Computed values

With r²SCAN, we obtain for Zr3Al3N (Fd-3m, No. 227) an imaginary part of the dielectric constant due to interband transitions at 3 eV of 18 and an imaginary part of the dielectric constant due to interband transitions at 5 eV of 11.
With r²SCAN, we obtain for Rh2Ga3 (I4/mmm, No. 139) an absorption cross section per unit volume of a small sphere in water from 400 to 700 nm of 14 μm²/μm³ and an absorption cross section per unit volume of a small sphere in water from 700 to 1350 nm of 6.8 μm²/μm³.
Calculations on Zr3Au2Al (P4/mmm, No. 123) with r²SCAN yield an average volume of zirconium atoms by Bader partitioning of 16.0 Å³, an average volume of gold atoms by Bader partitioning of 23.7 Å³ and an average volume of aluminum atoms by Bader partitioning of 20.8 Å³.
With r²SCAN, we obtain for La2ZnAl3 (Fmmm, No. 69) a shortest Zn–Al distance of 2.63 Å, a d_NN(Al–Al) of 2.65 Å, a shortest La–Zn distance of 3.31 Å and a shortest La–Al distance of 3.32 Å.
With r²SCAN+rVV10, we obtain for RbGaHfBr6 (P-31c) a calculated minimum direct band gap with spin-orbit coupling of 2.83 eV.
With r²SCAN, we obtain for GdCu4Ag (F-43m, No. 216) a d_NN(Cu–Cu) of 2.49 Å, a shortest Cu–Ag distance of 2.95 Å and a shortest Gd–Cu distance of 2.95 Å.
Calculations on In4Ga (P4/nbm, No. 125) with r²SCAN yield a cell volume per atom of 25.4 Å3/atom.
Calculations on Hf2Zr2C3 (C2/m, No. 12) with r²SCAN yield an ε_1 at 633 nm of 5.1 and an imaginary part of the relative permittivity at 633 nm of 12.
Calculations on La5CoSn (P4/mmm, No. 123) with r²SCAN yield an on-site magnetic moment m_Co of 1.18 μ_B and an on-site magnetic moment m_Sn of -0.06 μ_B.
Calculations on FrPt(SO4)2 (P-1, No. 2) with r²SCAN yield an electron effective mass of 8.30 m_0.
Calculations on NaMgP (P4/nmm) with r²SCAN shifted to the HSE06 gap yield a long-wavelength refractive index of 2.53, a high-frequency dielectric constant of 6.38, a refractive index at 589 nm of 2.80, a birefringence in the long-wavelength limit of 0.055, an optical birefringence at 589 nm of 0.096 and a direct absorption edge (α = 1 μm⁻¹) of 2.43 eV.
With r²SCAN+rVV10, we obtain for K3SrCe2S6 (C2/m) an occupied S 3p band centre relative to E_F of -2.27 eV.
Calculations on TiNiSi-type MnCoGe with r²SCAN yield a bulk modulus of 152 GPa.
Calculations on LaMg2Bi2 (P-3m1, No. 164) with r²SCAN+rVV10 yield an average volume of lanthanum atoms by Bader partitioning of 26.7 Å³, an average volume of magnesium atoms by Bader partitioning of 8.2 Å³ and an average volume of bismuth atoms by Bader partitioning of 54.7 Å³.
With r²SCAN+U, we obtain for K2NaVF6 (R-3m, No. 166) a V_zz at the K nucleus of 0.147 ×10²¹ V/m², a K-site field-gradient asymmetry parameter of 0.00, a magnitude of the K quadrupole coupling constant of 0.214 MHz, a highest K NQR frequency of 0.107 MHz, a V_zz at the Na nucleus of -0.033 ×10²¹ V/m² and a Na-site field-gradient asymmetry parameter of 0.00.
With r²SCAN + spin-orbit coupling, we obtain for CeBr2Cl2 (P2/c) a SOC-corrected r2SCAN band gap of 1.03 eV.